DFT results

Bi2Cl7Li in P-1 was studied in r²SCAN+rVV10, where its shear modulus equals 9 GPa and its Young's modulus equals 22 GPa. Within r²SCAN+U, VO(SeO3) in P21/c (remark: the magnetic order is undecided) is found to have a largest atomic moment of 0.72 μB, a magnetisation of 0.15 T and a lead of parallel spins over the best other order of -1 meV per magnetic atom.